{"formula": "V4O7", "sg": "P-1", "xc": "r2SCAN+U (on a learned potential's structures, which DFT didn't relax again where its forces were small, with any size correction from that potential's own relaxations)", "hydrogen interstitial migration energy for three-dimensional diffusion [eV]": 1.385}
{"formula": "In6WO12", "sg": "R-3", "xc": "r2SCAN (on a learned potential's structures, which DFT didn't relax again where its forces were small, with any size correction from that potential's own relaxations)", "hydrogen interstitial migration energy for three-dimensional diffusion [eV]": 0.802}
{"formula": "thorium germanate", "sg": "I4_1/a", "xc": "r2SCAN (on a learned potential's structures, which DFT didn't relax again where its forces were small, with any size correction from that potential's own relaxations)", "hydrogen interstitial migration energy for three-dimensional diffusion [eV]": 0.576}
{"formula": "BaSr2V2O8", "sg": "R-3m", "xc": "r2SCAN (on a learned potential's structures, which DFT didn't relax again where its forces were small, with any size correction from that potential's own relaxations)", "remark": "here with no correction for the supercell's size", "hydrogen interstitial migration energy for three-dimensional diffusion [eV]": 0.462}
{"formula": "Sc2V3O8", "sg": "P-1", "xc": "r2SCAN+U (on a learned potential's structures, which DFT didn't relax again where its forces were small, with any size correction from that potential's own relaxations)", "remark": "here with no correction for the supercell's size", "hydrogen interstitial migration energy for three-dimensional diffusion [eV]": 1.198}
{"formula": "lanthanum stannate", "sg": "Fd-3m", "xc": "r2SCAN (on a learned potential's structures, which DFT didn't relax again where its forces were small, with any size correction from that potential's own relaxations)", "hydrogen interstitial migration energy for three-dimensional diffusion [eV]": 0.743}
{"formula": "alpha-manganese dioxide", "xc": "r2SCAN+U (on a learned potential's structures, which DFT didn't relax again where its forces were small, with any size correction from that potential's own relaxations)", "hydrogen interstitial migration energy for three-dimensional diffusion [eV]": 1.922}
{"formula": "olivine iron phosphate", "sg": "Pnma", "case": "ion: H, by: interstitial, directions: 3", "xc": "r2SCAN+U (on a learned potential's structures, which DFT didn't relax again where its forces were small, with any size correction from that potential's own relaxations)", "hydrogen interstitial migration energy for three-dimensional diffusion [eV]": 1.006}
{"formula": "NaCaMnO4", "sg": "Pnma", "case": "ion: H, by: interstitial, directions: 3", "xc": "r2SCAN+U (on a learned potential's structures, which DFT didn't relax again where its forces were small, with any size correction from that potential's own relaxations)", "hydrogen interstitial migration energy for three-dimensional diffusion [eV]": 0.511}
{"formula": "Tm2MgTiO6", "sg": "P2_1/c", "xc": "r2SCAN (on a learned potential's structures, which DFT didn't relax again where its forces were small, with any size correction from that potential's own relaxations)", "hydrogen interstitial migration energy for three-dimensional diffusion [eV]": 0.71}
{"formula": "Ca2Ge3O8", "sg": "C2/m", "case": "ion: H, by: interstitial, directions: 3", "xc": "r2SCAN (on a learned potential's structures, which DFT didn't relax again where its forces were small, with any size correction from that potential's own relaxations)", "hydrogen interstitial migration energy for three-dimensional diffusion [eV]": 0.877}